Calculations on Zr3Co4Ge2Si2 (space group Immm) with r²SCAN yield a magnetic moment of 0.00 μB per atom.
Calculations on Nd₂Fe₁₅Co₂ (space group R3̄m, rhombohedral) with r²SCAN (remark: 4f moments left out) yield a magnetic moment of 2.22 μB per atom.
Calculations on SnSi2S6 (space group C2/c) with r2SCAN+rVV10 yield a magnetic moment of 0.00 μB per atom.
With r2SCAN+rVV10, we obtain for Bi₄(P₂Se₆)₃ (space group P1̄, triclinic) a magnetic moment of 0.00 μB per atom.
Calculations on alpha-perfluoromethane (space group C2/c, monoclinic) with rev-vdW-DF2 yield a magnetic moment of 0.00 μB per atom.
Calculations on RaGa₄O₇ (space group Pnma, orthorhombic) with r²SCAN yield a magnetic moment of 0.00 μB per atom.
Calculations on Cd₃ZnO₄ (space group Pmn2₁, orthorhombic) with HSE yield a magnetic moment of 0.00 μB per atom.
With r²SCAN, we obtain for Mg₇Ag₂ (space group P3̄m1, trigonal) a magnetic moment of 0.00 μB per atom.